Simulation summary

According to PBEsol+SOC, Co$_3$Mg$_2$As (R-3m, rhombohedral) has a density of electronic states g(E) within roughly 0.2 eV on either side of the Fermi level of 0.876 states/eV per atom, a largest local spin magnetic moment μ$_{spin}$ of 0.732 μB and a largest orbital moment magnitude on any atom of 0.071 μB.
According to HSE, Ni$_2$Te (Cmcm, orthorhombic) (biaxially strained by +0.5% in the (010) plane) has a calculated bandgap energy of 0.00 eV.